{"compound": "surface step SiHOH(ads) → OH(ads) + SiH(ads) on CsCl-structured RuSi(110) with mixed Ru/Si termination", "method": "rev-vdW-DF2", "O-Si distance in the transition state (breaking bond) [Å]": 2.25, "magnitude of the transition state's imaginary frequency (rigid slab) [cm-1]": 188, "net Bader charge on the adsorbate in the transition state [e]": -0.15, "zero-point correction to the forward barrier [eV]": -0.01}
{"compound": "elementary step Si(CH3)2(OC(CH3)(CHC(CH3)(O)))* → Si(CH3)2* + acac* over Mo(110)", "system": "acac: acetylacetonate", "method": "rev-vdW-DF2", "O-Si distance in the transition state (breaking bond) [Å]": 2.37, "magnitude of the transition state's imaginary frequency (rigid slab) [cm-1]": 83, "net Bader charge on the adsorbate in the transition state [e]": -1.67, "zero-point correction to the forward barrier [eV]": -0.02}